First-principles data

crystal	space group	functional	modulus of rigidity [GPa]	modulus of elasticity in tension [GPa]
rhombohedral Y4GeS3	R-3m, no. 166	r2SCAN+rVV10	54	135
monoclinic RbTlZrSe3	P21/m, no. 11	r2SCAN+rVV10	16	40
NbSi	Immm	r²SCAN	99	250
Sc4C2I5	C2/m	r2SCAN+rVV10	22	53
cubic Y8Ni8CuBi7	F-43m, no. 216	r²SCAN	44	113
tetragonal PrFeGe3	I4mm, no. 107	r²SCAN	51	127
monoclinic Ge2Te3	C2/m, no. 12	r²SCAN	5	12
cubic Er2CuAl	Fm-3m, no. 225	r2SCAN+rVV10	37	95
tetragonal CdZnTe2	P-4m2, no. 115	r²SCAN	18	49
monoclinic NaTlBaO3	C2/c, no. 15	r²SCAN	34	90
monoclinic Sc6N5	C2/m, no. 12	LDA	143	342
monoclinic In3AsP2	Cc, no. 9	r2SCAN+rVV10	32	83